When Sc2LaP3 in P-3m1, #164 is calculated with r2SCAN, the states at the Fermi level is 0.10 per eV per atom.

When CrMoSi4 in P4/mmm, #123 is calculated with r2SCAN, the interband ε2 (3 eV) is 17 and the interband ε2 (5 eV) is 25.

We ran r2SCAN on In3Pd4MgSr2 in P-4m2, #115 and found that its interband ε2 (0.5 eV) is 64, its interband ε2 (0.75 eV) is 42, its interband ε2 (1 eV) is 37, its interband ε2 (1.25 eV) is 25, its interband ε2 (1.5 eV) is 15 and its interband ε2 (2 eV) is 9.4.

We ran r2SCAN on Zr2Rh5ZnB2 in P4/mbm and found that its volume is 13.4 Å³/atom.

We ran r2SCAN on La2MgCo in C2/m and found that its formation energy is -0.02 eV/atom.

We ran r²SCAN+U on V3(P2O7)2 in P21/c and found that its calculated band gap is 0.00 eV.

When Sn2PtRh in Pmc21, #26 is calculated with r2SCAN, the electrons per atom (filled shells, Sn 5p) is 2.5 and the band centre from the Fermi level (filled shells, Sn 5p) is -3.64 eV.

We ran r2SCAN on Al4AgPtY2 in Amm2, #38 and found that its elastic constant (C11) is 154 GPa, its elastic constant (C12) is 90.9 GPa, its elastic constant (C13) is 40.3 GPa, its elastic constant (C22) is 195 GPa, its elastic constant (C23) is 63.9 GPa and its elastic constant (C33) is 182 GPa.

When Al3Ag4MgLa2 in P-4m2, #115 is calculated with r2SCAN, the states at the Fermi level is 0.65 per eV per atom.

When Ti3V2WP6O24 in R3, #146 is calculated with r²SCAN+U shifted to the HSE06 gap, the refractive index at long wavelengths is 1.97, the electronic permittivity is 3.87, the refractive index at 589 nm is 1.60, the birefringence at long wavelengths is 0.230, the birefringence at 589 nm is 0.722 and the onset of direct absorption at 1 per μm is 1.08 eV.

When AlPdTa in I4mm, #107 is calculated with r2SCAN, the interband ε2 (3 eV) is 15 and the interband ε2 (5 eV) is 12.

When Zn2K2Te2S in C2/m, #12 is calculated with r²SCAN+rVV10, the electron density of states mass is 0.72 m_e, the effective density of conduction states at 300 K is 1.5e+19 per cm³, the distance to the next conduction band is 1.28 eV, the hole mass is 0.65 m_e, the hole density of states mass is 1.8 m_e and the effective density of valence states at 300 K is 6.2e+19 per cm³.

When Al5Cu7Hf in Imm2, #44 is calculated with r2SCAN, the unscreened plasma energy of free electrons is 4.76 eV, the least unscreened plasma energy over polarisations is 4.13 eV, the lowest plasmon is 16.59 eV, the plasmonic quality −ε1/ε2 at 633 nm is 0.20, the sunlight absorbed by an opaque piece is 36 % and the daylight through a 10 nm film is 22 %.

When CrCaO3 in P-1, #2 is calculated with r²SCAN+U, the net magnetic moment is 0.40 μB/atom.

When Zn2Rh4FeV in P4/mmm, #123 is calculated with r2SCAN, the volume is 13.3 Å³/atom.

When TiNaRbF6 in P312, #149 is calculated with r2SCAN, the mean Bader basin volume (Rb) is 27.6 Å³, the mean Bader basin volume (Na) is 8.2 Å³, the mean Bader basin volume (Ti) is 6.5 Å³ and the mean Bader basin volume (F) is 17.3 Å³.

When SrAg2SnSe2S2 in C2 is calculated with r²SCAN+rVV10, the band centre from the valence band top (filled shells, Se 4p) is -3.68 eV, the electrons per atom (filled shells, S 3p) is 4.9 and the band centre from the valence band top (filled shells, S 3p) is -3.83 eV.

When Au4La3Ca3 in Amm2, #38 is calculated with r2SCAN, the nearest neighbours (Ca–Au) is 3.15 Å and the nearest neighbours (La–Au) is 3.16 Å.

When Ti2Cr2GaS8 in Imm2, #44 is calculated with r2SCAN, the bulk modulus is 70 GPa.

We ran r2SCAN on NiZr2SiP in P63/mmc, #194 and found that its reflectance (450 nm) is 43 %, its reflectance (550 nm) is 45 %, its reflectance (633 nm) is 48 % and its reflectance (650 nm) is 49 %.

We ran r2SCAN on GaZrLa in P4/nmm, #129 and found that its mean spins with what they induce (La) is 0.41 μB.

When Fe4Zr3Si4 in Immm, #71 is calculated with r2SCAN, the largest spin moment within a sphere is 2.22 μB and the best other order less best altermagnet is -136 meV per magnetic atom.

When PdAu3I8 in C2/m is calculated with r²SCAN+rVV10, the electrons per atom (filled shells, Pd 4d) is 9.1, the band centre from the Fermi level (filled shells, Pd 4d) is -2.64 eV, the electrons per atom (filled shells, Au 5d) is 9.6, the band centre from the Fermi level (filled shells, Au 5d) is -4.03 eV, the electrons per atom (filled shells, I 5p) is 5.2 and the band centre from the Fermi level (filled shells, I 5p) is -3.01 eV.

When AgCuSc2O4 in P-6m2 is calculated with r²SCAN shifted to the HSE06 gap, the onset of direct absorption at 1 per μm is 3.57 eV, the calculated onset above band gap is 0.50 eV, the onset of direct absorption at 10 per μm is 3.78 eV, the direct absorption at 589 nm is 0.00 per μm and the efficiency of an ideal solar cell 0.5 μm thick by direct absorption is 0.8 %.